Simulation summary

Task: estimate the DFT-r2SCAN result for MgZr2In5 (space group P4/mmm).
Answer: net moment 0.00 μB per atom

Task: estimate the DFT-r2SCAN result for Mg8CoPd40Sb7 (space group I4/mmm) (remark: the magnetic order is undecided).
Answer: net moment 0.05 μB per atom

Q: What does DFT-r2SCAN give for CaMg2Pt3 (space group P6/mmm)?
A: The net moment is 0.00 μB per atom.

Q: What does DFT-r2SCAN give for Ca5Ge3H (space group I4/mcm)?
A: The net moment is 0.10 μB per atom.

Task: estimate the DFT-r2SCAN result for La5Si3 (space group P63/mcm).
Answer: net moment 0.30 μB per atom

Q: What does DFT-r2SCAN give for KCaFe4P4 (space group P4/mmm)?
A: The net moment is 0.00 μB per atom.

Task: estimate the DFT-HSE06 result for alpha-lanthanum(III) sulfide.
Answer: net moment 0.00 μB per atom

Q: What does HSEsol give for NiTi4V7O28 (space group R3) (remark: the magnetic order is undecided)?
A: The net moment is 0.12 μB per atom.

Task: estimate the DFT-r2SCAN result for Ti10Si3As3 (space group P-62m).
Answer: net moment 0.00 μB per atom

Task: estimate the r2SCAN+rVV10 result for SbAsTe3 (space group C2/m).
Answer: net moment 0.00 μB per atom

Task: estimate the DFT-r2SCAN result for Ba2MgC6O6N6 (space group R-3).
Answer: net moment 0.00 μB per atom

Q: What does DFT-r2SCAN give for Ca3Cu4Sn4 (space group Immm)?
A: The net moment is 0.00 μB per atom.

Q: What does DFT-r2SCAN give for CdS2O7 (space group P21/c)?
A: The net moment is 0.00 μB per atom.

Task: estimate the HSEsol result for GaGe26Te27 (space group Fm-3m).
Answer: net moment 0.00 μB per atom

Q: What does r2SCAN+rVV10 give for CuCd2AlSe4 (space group I-42m)?
A: The net moment is 0.00 μB per atom.

Q: What does DFT-r2SCAN give for LiPa3O8 (space group Pm-3m)?
A: The net moment is 0.00 μB per atom.